DFT results

Q: What does DFT (r2SCAN) give for tetragonal W4UC4 (P4/m, no. 83)?
A: The density of states at the Fermi energy is 0.47 per eV per atom.

Q: What does r2SCAN+rVV10 give for rhombohedral GaYTl2Cl6 (R-3, no. 148)?
A: The Y–Cl nearest-neighbor distance is 2.62 Å, the Ga–Cl nearest-neighbor distance is 2.93 Å and the Tl–Cl nearest-neighbor distance is 3.17 Å.